DFT results

monoclinic ZrAgRbSe3 (P21/m)
functional: HSE06 hybrid DFT
calculated band gap Eg: 1.21 eV

monoclinic PuPbLi2S4 (P2/m)
functional: r2SCAN shifted to the HSE06 gap
calculated energy difference ΔE (absorption onset minus band gap): 0.18 eV
E_onset (direct absorption, α = 10/μm): 2.77 eV
direct absorption coefficient at 589 nm: 6.9 per μm
limiting efficiency of a 0.5-micrometre-thick solar cell based on the direct absorption spectrum: 19.1 %